Computed values

- gas-phase silylation Pt(MeCp)(CH3)3 + Si2Cl6 → Pt(SiCl3)(MeCp)(CH3)2 + SiCl3CH3: ωB97M-V//ωB97X-D3(BJ) κ$_{Eckart}$ (highest TS, 100 °C) 1, κ$_{Eckart}$ (highest TS, 200 °C) 1, κ$_{Eckart}$ (highest TS, 300 °C) 1, κ$_{Eckart}$ (highest TS, 400 °C) 1
- gas-phase addition Mo((CH3)3CN)2Cl2 + HCl → Mo((CH3)3CNH)((CH3)3CN)Cl3: transition-state theory with Eckart tunneling on PBE0-D3(BJ)//ωB97X-D3(BJ) (remark: not checked against measurements; may be far slower at low pressure) log10 of the high-pressure-limit rate constant (cm³ molecule⁻¹ s⁻¹) at 100 °C -14.1, log10 of the high-pressure-limit rate constant (cm³ molecule⁻¹ s⁻¹) at 200 °C -14.0, log10 of the high-pressure-limit rate constant (cm³ molecule⁻¹ s⁻¹) at 300 °C -13.9, log10 of the high-pressure-limit rate constant (cm³ molecule⁻¹ s⁻¹) at 400 °C -13.8
- tetragonal dititanium nitride in P4$_{2}$/mnm, tetragonal, Ga diffusion by exchange with a vacancy, substitutional on the Ti site, paired with a Ti vacancy, chemical potentials limited by the elemental phases or spontaneous vacancy formation, competing compounds neglected: r2SCAN meta-GGA (remark: this method missed its lab check; diffusion in real samples may be far faster) Ti-rich activation energy for diffusion via equilibrium vacancies 5.76 eV, N-rich activation energy for diffusion via equilibrium vacancies 3.56 eV
- PtSSe(S-Pt-Se)/PtSe$_{2}$, halfway between AbC AcB and AbC BaC, PtSSe on top and its atoms listed from the bottom, stacking sequence read from the bottom up, capital letters denote anions, lattice-matched by strain: DFT-LDA (remark: not checked against measurements) relative stacking energy (AbC AcB set to zero) 26.63 meV per unit cell, vdW gap d$_{vdW}$ (atomic plane to atomic plane) 2.731 Å, Δφ (electrostatic potential in vacuum, above minus below) 434.3 mV